Simulation summary

With PBEsol, we obtain for the neutral point defect Pd_{Ti} (next to 6 Al, 4 Pd and 4 Ti) in Al2Pd2Ti3 [No. 166] (28-atom cell, from the pure elements) an E_f of -1.49 eV. With HSE06, we obtain for pyrite-type O2Sn (remark: doubtful) an extinction coefficient k at 589 nm of 0.000. Calculations on the neutral point defect Te_{i} in InTe8Zr4 [No. 166] (26-atom cell) with PBEsol yield a density of states within about 0.4 eV of the Fermi energy of 0.419 states/eV per atom. With MS-B86bl, we obtain for Mo substituting for Ta in Ta3Al2C [P4132] (1 in 12) (remark: doubtful) an energy of substitution of 0.52 eV. Calculations on Li4Nb4O7S [No. 8] with PBEsol yield an effective mass of electrons of 2.05 m_e. With r²SCAN, we obtain for AuB2Pt [No. 22] (remark: doubtful: two programs disagree under PBEsol) a 589 nm reflectivity of 38.52 % and a n at 193 nm of 1.673. With HSE06, we obtain for Hg2STe5Zn4 [No. 8] a calculated largest gap near E_F of 1.078 eV and a calculated electronic gap between occupied and empty levels of 1.078 eV. With MACE-MPA-0 (machine-learned potential), we obtain for FeGaHf4 [No. 124] a c44 of 38.68 GPa, a ν (Hill average) of 0.324, a polycrystalline longitudinal elastic wave velocity v_l of 3.595 km/s, an aggregate shear-wave velocity V_S of 1.834 km/s and a Debye temperature (elastic) of 228.3 K. With PET-OMAD-S (machine-learned potential), we obtain for CdHgMg2Te4 [No. 82] a G_Hill of 9.66 GPa, a VRH Young's modulus of 26.69 GPa, a c11 of 44.36 GPa, a c12 of 33.93 GPa, a c13 of 34.06 GPa and a c33 of 45.16 GPa. With PET-OMat-S (machine-learned potential), we obtain for Co8LiSi4Ti3 [No. 221] a G_Hill of 101.2 GPa, a VRH Young's modulus of 257.7 GPa, an ω_max(Γ) of the simulation cell of 465.5 1/cm, a ΔH_mix relative to TiCo2Si (Fm-3m) and LiCo2Si (Fm-3m) of -17.77 meV atom⁻¹, a ν (Hill average) of 0.274 and a polycrystalline longitudinal elastic wave velocity v_l of 6.997 km/s. Calculations on K3NbO2Se2 [Fmm2] with PBEsol yield a V/N of 29.1 Å³ per atom. Calculations on CsLiTeCl6 [P312] with LC-ωPBE yield a calculated largest gap near E_F of 8.481 eV and a calculated electronic gap between occupied and empty levels of 8.481 eV.